Computed values

PbCdSn2S4 (C2/m), -2.25% biaxial strain in (100), no Poisson relaxation; MACE-MPA-0 (machine-learned potential); energy relative to the unstrained cell 6.109 meV/atom; mean in-plane stress, positive in tension -1.665 GPa